DFT results

Formula  Case  Theory  Remark  Result
beta-trisilicon tetranitride  V_Si–V_N, charge 0, spin 1/2, on the N site with 3 Si at a mean 1.73 Å, about Cs symmetry, nucleus: Si with 4 N at 1.70 to 1.77 Å, 3.41 Å from the atom with the most spin, mean of 2 alike  DD-PBE0 on HSE06 geometries  the isotropic part lacks core polarization  ²⁹Si Fermi contact term 2.35 MHz; axial spin-dipolar term b of the ²⁹Si A-tensor (A∥ = a_iso + 2b) -0.38 MHz
clean CoSi2(111) surface with Si–Co–Si trilayer termination  Cl atom (in Cl3Zr; bonded to Zr, and to Si of the surface; one of 2 alike) of reacted ZrCl4 (split into Cl3Zr (on Co and Si) and Cl (on Co and Si)), θ = 0.91 nm⁻²  r²SCAN on r²SCAN+rVV10 geometries  other products may be lower  Cl Bader charge (ground state) -0.68 e; q_Bader(Cl) with the core hole (hole charge included) -0.07 e; adsorbate's uptake of Bader electrons in response to core ionisation (overstates the charge transfer) 0.58
low-density non-crystalline InGaZnO4 (mass density 4.75 g/cm³)  In atom (bonded to 5 O; 2.72 Å from the defect) at interstitial H (charge -1; as a hydroxyl; nearest metals Zn at 2.5 Å, In at 2.7 Å, In at 2.7 Å, Ga at 2.9 Å and Ga at 3.6 Å)  LAK on r²SCAN geometries  such values missed their lab check, which had only other elements; a learned potential made the glass; it may ionize in a larger cell; metals trap two of the electrons, and in HSE06 such forms are almost never as stable as charge +1  ¹¹⁵In nuclear quadrupole coupling constant (C_Q) -310 MHz
amorphous SiCN:H dielectric whose H atomic fraction is 39% (represented by Si36N22C28H54)  one CO2 molecule, one cell's bottleneck, ring composition 12 Si, 5 C, 7 N, center 1.79 Å from the nearest unperturbed host atom, shortest guest–host distance 1.99 Å (O–H)  transition-state theory on r²SCAN+rVV10  not checked against measurements; the glass is a bond-switching model; may hold only below about 10^4 Pa; for the intact gas, which may also react with the glass; uncertain by an order of magnitude or more; a real film may be far more permeable  log10 permeability coefficient (mol m⁻¹ s⁻¹ Pa⁻¹) for that cell at 25 °C, dilute gas -36.0
zinc monoselenide (ZnSe)  Mg_i  DD-RSH-CAM + a hydrogenic model with r²SCAN's band mass  a lower state may be missing; this method missed its lab check  double donor level (+2/+1) above E_v 3.00 eV; double donor level (+2/+1) below E_c 0.08 eV; donor level (+1/0) above E_v 3.06 eV; donor level (+1/0) below E_c 0.02 eV
amorphous Al2O3 with 7.2 OH groups/nm²  Si atom (bonded to 3 H and Cl, and to O of the surface) of intact adsorbed SiH3Cl, θ = 0.90 nm⁻²  r²SCAN on r²SCAN+rVV10 geometries  one small patch, and a learned potential made the glass; the surface is metastable, as it has a lower form; a bond of the surface opens  Si Bader charge (ground state) 2.73 e; q_Bader(Si) with the core hole (hole charge included) 1.97 e; adsorbate's uptake of Bader electrons in response to core ionisation (overstates the charge transfer) 0.23
clean W(110) surface  surface W atom (bonded to 10 W, and to Cl and B of the adsorbate; 0.1 Å above the adsorbate-free surface's top heavy atom; one of 3 alike) beside intact adsorbed BCl3, θ = 0.88 nm⁻²  r²SCAN ΔSCF on r²SCAN+rVV10 geometries  its lab check passed, but had no case like this; at best metastable, as a reacted form is lower  W 4f7/2 binding energy (referenced to the Fermi level, calibrated to one measured line) 31.37 eV; W 4f7/2 binding energy shift relative to the substrate peak -0.02 eV; W 4f7/2 initial-state shift vs. the substrate line 0.14 eV; W 4f7/2 final-state shift vs. the substrate line -0.16 eV
amorphous In-Ga-Zn oxide (In:Ga:Zn = 2:1:1)  O atom (bonded to 2 In and 1 Ga; 3.79 Å from the defect) at an O vacancy holding one H (charge +1; as H on metal; the missing O was bonded to 4 In; nearest metals In at 2.0 Å, In at 2.3 Å, In at 2.5 Å, In at 2.7 Å and In at 3.6 Å)  LAK on r²SCAN geometries  such values missed their lab check; a learned potential made the glass  ¹⁷O quadrupole coupling C_Q (eQV_zz/h) 3.28 MHz
TiN(100) (clean surface)  reaction benzaldehyde → C7H6O* (in which its C bonds to the surface's N), surface cell area 1.16 nm²  r²SCAN+rVV10  not checked against measurements  energy of the adsorbed products relative to the separated reactants -1.45 eV
Si(100) slab with Cl surface coverage of 6.8 atoms per square nanometre, built from the bare p(2×2) surface with buckled dimers  reaction Cl(g) → Cl(surface), 1.18 nm² supercell  RPBE//r²SCAN+rVV10  r2SCAN+rVV10 missed its lab check on metals  average reaction energy from zero to this coverage -3.65 eV
clean Ru(0001) surface  bis(cyclopentadienyl)ruthenium adsorbed on a full inhibitor layer of trimethoxy(propyl)silane (bound by Si(nPr)(OMe)3 → SiC6H15O3* + ½ H2; 1.9 per nm²), less one molecule per cell,, 1.57 nm² supercell, gas pressure 10 Pa  transition-state theory on optB88-vdW//r²SCAN+rVV10  not checked against measurements; it binds more strongly between the inhibitors; rates may be too high at low temperature; with estimated vibrations  base-10 logarithm of the equilibrium fractional coverage of the intact adsorbate at 250 °C, without reactions -2.1
bare (010) surface of NiSi (space group Pnma, b < a and b < c)  O atom (in CO; bonded to C) of reacted Mo(CO)6 (split into C5MoO5 (on Ni and Si) and CO (on Ni)), θ = 0.89 nm⁻²  RPBE ΔSCF on r²SCAN+rVV10 geometries  its lab check passed, but had no case like this; the thin slab distorts; the surface is metastable, as it has a lower form; other products may be lower  O 1s binding energy (referenced to the Fermi level, calibrated to one measured line) 532.72 eV